DFT results

PBE predicts that Ca2FeO6Sb [P21/m, monoclinic] (at a pressure of 1.5 GPa) (remark: not the ground state) has a V/N of 12.0 Å^3/atom.